First-principles data

| compound | space group | case | method | result |
|---|---|---|---|---|
| orthorhombic Bi2GeO5 | Cmc21 | (100) plane strained biaxially by -0.75% | PET-OMAD-S (machine-learned potential) | strain energy 0.453 meV atom⁻¹; mean biaxial stress (tension positive) -0.722 GPa |
| Nb5Ag | Cmmm | -3% uniaxial strain along [100] | MACE-MPA-0 (machine-learned potential) | strain energy 5.001 meV atom⁻¹; applied uniaxial stress (σ > 0 for tension) -2.891 GPa |
| rhombohedral Ag5Sn | R32 | (10-10) plane strained biaxially by +1.2% | HSE12s | strain energy 0.183 meV atom⁻¹; mean biaxial stress (tension positive) 0.566 GPa |
| hexagonal Ca3SeC3 | P-6m2 | -0.75% [0001] uniaxial strain | r2SCAN | strain energy 0.441 meV atom⁻¹; applied uniaxial stress (σ > 0 for tension) -0.995 GPa |
| Rb2Li2CaZnSe4 | C222 | +2.25% shear strain between [010] and [001] | PBEsol | strain energy 0.256 meV atom⁻¹; τ 0.137 GPa |
| hexagonal MgZnO2 | P-6m2 | +2.4% [1-100] uniaxial strain | PET-MAD-S 1.6 (machine-learned potential) | strain energy 1.883 meV atom⁻¹; applied uniaxial stress (σ > 0 for tension) 2.446 GPa |
| tetragonal HfZrN2O | I4mm | +1.5% strain along [110], no Poisson relaxation | LDA | strain energy 3.628 meV atom⁻¹; applied uniaxial stress (σ > 0 for tension) 4.526 GPa |
| Cs3Ag2Cl2Br3 | I4/mmm | +2% uniaxial strain along [110] | r2SCAN+SOC | strain energy 1.453 meV atom⁻¹; applied uniaxial stress (σ > 0 for tension) 0.606 GPa |
| tetragonal Zn2SSe | I-42d | (110) in-plane biaxial strain of +1%, no out-of-plane cell relaxation | MACE-MPA-0 (machine-learned potential) | strain energy 1.993 meV atom⁻¹; mean biaxial stress (tension positive) 1.422 GPa |
| stannite Cu2HgSnS4 | - | -2.4% [100] uniaxial strain | optPBE-vdW | strain energy 1.426 meV atom⁻¹; applied uniaxial stress (σ > 0 for tension) -0.803 GPa |
| hexagonal Mg2LaHgP3 | P63/mmc | +2.4% [11-20] uniaxial strain | LDA | strain energy 3.635 meV atom⁻¹; applied uniaxial stress (σ > 0 for tension) 2.390 GPa |
| AgAlS2 | P3m1 | -2.4% biaxial strain in the (11-20) plane, other dimensions held | r2SCAN | strain energy 15.28 meV atom⁻¹; mean biaxial stress (tension positive) -5.857 GPa |
| MnAl | Pm-3m | +0.8% biaxial strain in the (110) plane | MACE-MPA-0 (machine-learned potential) | strain energy 1.210 meV atom⁻¹; mean biaxial stress (tension positive) 1.814 GPa |
| monoclinic Ta2WO8 | Cm | (001) plane strained biaxially by +0.75% | r2SCAN | strain energy 2.530 meV atom⁻¹; mean biaxial stress (tension positive) 3.829 GPa |
| cubic MnRuNiAl | F-43m | +0.75% [001] uniaxial strain | SevenNet-0 (machine-learned potential) | strain energy 0.141 meV atom⁻¹; applied uniaxial stress (σ > 0 for tension) 0.472 GPa |
| 2H-silicon carbide | - | -4.5% strain along [0001], no Poisson relaxation | PBEsol | strain energy 37.94 meV atom⁻¹; applied uniaxial stress (σ > 0 for tension) -26.34 GPa |
| trigonal MgZnS2 | P3m1 | +3% strain along [1-100], no Poisson relaxation | PBEsol+U | strain energy 5.298 meV atom⁻¹; applied uniaxial stress (σ > 0 for tension) 2.884 GPa |
| tetragonal Ga2Se2Te | I41md | (100) in-plane biaxial strain of +4.5%, no out-of-plane cell relaxation | r2SCAN | strain energy 21.69 meV atom⁻¹; mean biaxial stress (tension positive) 2.431 GPa |
| monoclinic Sb2SSeTe | P21/m | (010) plane strained biaxially by +3% | r2SCAN+D3(BJ) | strain energy 4.845 meV atom⁻¹; mean biaxial stress (tension positive) 0.737 GPa |
| trigonal GaAl3As3Sb | P3m1 | (0001) plane strained biaxially by +2.4% | r2SCAN | strain energy 13.14 meV atom⁻¹; mean biaxial stress (tension positive) 3.444 GPa |
| orthorhombic Sc2S2Te | Immm | (100) plane strained biaxially by +3% | PBEsol | strain energy 14.82 meV atom⁻¹; mean biaxial stress (tension positive) 3.353 GPa |
| chalcopyrite MgSiAs2 | I-42d | +1.5% biaxial strain in the (001) plane | PBEsol | strain energy 1.922 meV atom⁻¹; mean biaxial stress (tension positive) 0.868 GPa |
| CaAg3Ga2 | Cmmm | -2% biaxial strain in the (001) plane | MACE-MPA-0 (machine-learned potential) | strain energy 5.590 meV atom⁻¹; mean biaxial stress (tension positive) -2.322 GPa |
| rhombohedral Se4O9 | R-3 | (0001) in-plane biaxial strain of -3%, no out-of-plane cell relaxation | LDA | strain energy 16.09 meV atom⁻¹; mean biaxial stress (tension positive) -7.859 GPa |
| Sr2AsCl | R-3m | +3% biaxial strain in the (0001) plane, other dimensions held | PBEsol+D3 | strain energy 14.27 meV atom⁻¹; mean biaxial stress (tension positive) 2.385 GPa |
| trigonal Ga6Se5S | P3m1 | +1.6% [1-100] uniaxial strain | rVV10 | strain energy 1.537 meV atom⁻¹; applied uniaxial stress (σ > 0 for tension) 1.224 GPa |
| cubic Be5Pt | F-43m | (001) in-plane biaxial strain of -3.6%, no out-of-plane cell relaxation | MS2 | strain energy 37.35 meV atom⁻¹; mean biaxial stress (tension positive) -19.98 GPa |
| palmierite-type barium orthovanadate | - | -0.75% [1-100] uniaxial strain | PBEsol | strain energy 0.217 meV atom⁻¹; applied uniaxial stress (σ > 0 for tension) -0.600 GPa |
| Cd2HgSe3 | Cc | -1.5% biaxial strain in the (001) plane | r2SCAN | strain energy 3.407 meV atom⁻¹; mean biaxial stress (tension positive) -1.262 GPa |
| cubic Be3ZnSe4 | P-43m | (110) plane strained biaxially by +1% | GFN1-xTB (tight binding) | strain energy 1.959 meV atom⁻¹; mean biaxial stress (tension positive) 1.650 GPa |
| monoclinic In3GaP2Sb2 | C2 | (100) plane strained biaxially by +1% | MACE-MPA-0 (machine-learned potential) | strain energy 1.109 meV atom⁻¹; mean biaxial stress (tension positive) 0.607 GPa |
| tetragonal InAlP2 | P-4m2 | (100) in-plane biaxial strain of +3%, no out-of-plane cell relaxation | GFN1-xTB (tight binding) | strain energy 20.07 meV atom⁻¹; mean biaxial stress (tension positive) 4.210 GPa |